According to HSE06-D3(BJ)//r2SCAN+rVV10 with a ωB97M-V cluster correction, the reaction O-Si(SiCl3)Cl2* + N2H4 → O-Si(SiCl3)Cl(NHNH2)* + HCl (co-reactant's ligand exchange; following O-H* + Si2Cl6 → O-Si(SiCl3)Cl2* + HCl; the grafted Si is bonded to one O of the surface; SiCl3 = trichlorosilyl) on α-cristobalite SiO2(101) with 4.9 single silanols per nm² (1.63 nm² cell) (remark: not checked against measurements) has an initial-state adsorption energy ΔE_ads (negative if energetically favourable) of -1.00 eV, an energy of the separated products relative to the separated reactants of 0.02 eV, an energy of reaction with all products still adsorbed, relative to the isolated reactants of -0.22 eV and an energy required to desorb the gaseous product of 0.25 eV.